Within RPBE, Ag at the Σ3 (112)[1-10] symmetric tilt grain boundary in bcc Mo (one solute atom per 0.73 nm²) (remark: only its sign in r2SCAN was checked against measurements) is found to have a solute-induced change in the work of separation per solute atom in the Rice-Wang model, solute staying where cleavage leaves it (negative = embrittling) of -1.53 eV.